Simulation summary

We ran r2SCAN on Y2IrSn in P4/mmm and found that its reflectivity at 450 nm is 50 %, its reflectivity at 550 nm is 49 %, its reflectivity at 633 nm is 55 % and its reflectivity at 650 nm is 56 %.
When Zr3Pd2Al4 in C2/m, #12 is calculated with r2SCAN, the reflectivity at 450 nm is 45 %, the reflectivity at 550 nm is 50 %, the reflectivity at 633 nm is 53 % and the reflectivity at 650 nm is 53 %.
When Ba8Rh3Pt in R-3m, #166 is calculated with r2SCAN+rVV10, the reflectivity at 450 nm is 40 %, the reflectivity at 550 nm is 42 %, the reflectivity at 633 nm is 39 % and the reflectivity at 650 nm is 39 %.
We ran r2SCAN on Cu3Co3Te8 in R-3m, #166 and found that its reflectivity at 450 nm is 42 %, its reflectivity at 550 nm is 50 %, its reflectivity at 633 nm is 49 % and its reflectivity at 650 nm is 49 %.
We ran r2SCAN on Mg2Cu2Ge in C2/c, #15 and found that its reflectivity at 450 nm is 58 %, its reflectivity at 550 nm is 57 %, its reflectivity at 633 nm is 57 % and its reflectivity at 650 nm is 58 %.
We ran r2SCAN on BaAuSn2 in Cmcm, #63 and found that its reflectivity at 450 nm is 49 %, its reflectivity at 550 nm is 48 %, its reflectivity at 633 nm is 47 % and its reflectivity at 650 nm is 47 %.
We ran r2SCAN on FeCoIr3 in R3m, #160 and found that its reflectivity at 450 nm is 66 %, its reflectivity at 550 nm is 71 %, its reflectivity at 633 nm is 75 % and its reflectivity at 650 nm is 75 %.
When HoAuAl in Pnma is calculated with r2SCAN, the reflectivity at 450 nm is 46 %, the reflectivity at 550 nm is 53 %, the reflectivity at 633 nm is 58 % and the reflectivity at 650 nm is 58 %.
We ran r2SCAN on PdGa2 in Fm-3m, #225 and found that its reflectivity at 450 nm is 48 %, its reflectivity at 550 nm is 64 %, its reflectivity at 633 nm is 79 % and its reflectivity at 650 nm is 81 %.
When YRh5As2 in Immm, #71 is calculated with r2SCAN, the reflectivity at 450 nm is 56 %, the reflectivity at 550 nm is 57 %, the reflectivity at 633 nm is 57 % and the reflectivity at 650 nm is 58 %.
When Zr4AgC3 in P63/mmc, #194 is calculated with r2SCAN, the reflectivity at 450 nm is 40 %, the reflectivity at 550 nm is 42 %, the reflectivity at 633 nm is 46 % and the reflectivity at 650 nm is 47 %.
We ran r2SCAN on TiTa14Nb in Cmmm, #65 and found that its reflectivity at 450 nm is 42 %, its reflectivity at 550 nm is 35 %, its reflectivity at 633 nm is 56 % and its reflectivity at 650 nm is 62 %.
We ran r2SCAN on LaCeSi in I4/mmm and found that its reflectivity at 450 nm is 51 %, its reflectivity at 550 nm is 54 %, its reflectivity at 633 nm is 53 % and its reflectivity at 650 nm is 54 %.
We ran r2SCAN on CaPt4Si12 in Im-3, #204 and found that its reflectivity at 450 nm is 43 %, its reflectivity at 550 nm is 42 %, its reflectivity at 633 nm is 51 % and its reflectivity at 650 nm is 54 %.
When Hf5Ga in Cmmm is calculated with r2SCAN, the reflectivity at 450 nm is 50 %, the reflectivity at 550 nm is 53 %, the reflectivity at 633 nm is 60 % and the reflectivity at 650 nm is 61 %.
When LaAgAl5 in P4/mmm is calculated with r2SCAN, the reflectivity at 450 nm is 63 %, the reflectivity at 550 nm is 65 %, the reflectivity at 633 nm is 60 % and the reflectivity at 650 nm is 60 %.